crystal & symmetry & case & functional & Seebeck coefficient at 900 K (doping 1e+18 per cm³) [μV/K] & Seebeck coefficient at 900 K (doping 1e+19 per cm³) [μV/K] & Seebeck coefficient at 900 K (doping 1e+20 per cm³) [μV/K] & Seebeck coefficient at 900 K (doping 1e+21 per cm³) [μV/K] \\
\hline
La3BiO4Se3 & Amm2 & holes & HSE06 with spin–orbit coupling & 756 & 558 & 359 & 156 \\
Li3PrSb2 & P-3m1 & electrons in the conduction band & DFT-HSE06 & -14 & -43 & -174 & -98 \\